Calculated properties

When interstitial H in KErO2 (R-3m) is calculated with DD-RSH-CAM (remark: 4f levels left out), the (+/-) level relative to the valence band maximum is 5.04 eV and the (+/-) level's depth below the conduction band minimum is 2.30 eV.